First-principles data

- Ni replacing Al at the (112)[1-10] STGB in θ-CuAl2, Γ = 1/0.83 atoms/nm²: RPBE (remark: not checked against measurements; the fracture surfaces are metastable) ΔW_sep per solute atom (Rice-Wang), solute at the most stable site of either fracture surface, negative for embrittlement -0.22 eV
- interstitial B at the coincidence interface of tetragonal MoSi2(110) with bcc Ta(110), 1 solute per 1.06 nm², 3:7 surface unit cell match, twist angle 24.7°, Ta strain 1.4% and -3.1%: RPBE (remark: the same calculation in r2SCAN missed its lab check; an idealized interface, with no sites tried inside the Ta; the conductor would break within itself first) ΔW_sep per solute atom (Rice-Wang), solute on the Ta fracture surface, negative for embrittlement -0.09 eV
- Ar at the Mo/α-Al2O3 coincidence phase boundary, (110) plane of Mo against the Al-terminated (0001) plane of α-Al2O3, area per solute 0.77 nm², supercell with 11:4 surface cells, rotation angle 7.1°, in-plane strains in Al2O3 of 2.4% and -3.9%: DFT-PBEsol (remark: the same calculation in r2SCAN missed its lab check; an idealized interface, with no sites tried inside the Al2O3; the cell's two interfaces act on each other across the thin layer; a lower, rearranged form isn't counted) ΔW_sep per solute atom (Rice-Wang), solute on the Mo fracture surface, negative for embrittlement -4.36 eV
- manganese at the coincidence-lattice interface of iridium (111) with the nitrogen-terminated (0001) face of WC-type TaN, area per solute 1.02 nm², supercell with 16:13 surface cells, rotation angle 13.9°, in-plane strains in TaN of 2.7% and 2.7%: DFT-r2SCAN (remark: this method missed its lab check; an idealized interface, with no sites tried inside the TaN; the fracture surfaces are metastable) ΔW_sep per solute atom (Rice-Wang), solute on the Ir fracture surface, negative for embrittlement -0.80 eV, Δ(2γ_int), solute on the Ir fracture surface -0.13 J m-2